At the TPSS level, monoclinic Pt2Co4NiAl7 (Pm, no. 6) shows a calculated band gap E_g of 0.00 eV.